AlAs3In3P (R3m), uniaxial strain ε = -1.5% along [1-100] by HSE06 -> volume per atom 26 A^3/atom
Hf3La (Cmmm) by BEEF-vdW -> calculated electronic band gap 0.0 eV
GeSiO4 (I41md) by evGW@r2SCAN -> calculated E_g^dir 6.715 eV
mercury(II) cyanamide (P21/c), uniaxial strain ε = -2.4% along [001] by HSE06 -> calculated electronic band gap 3.2 eV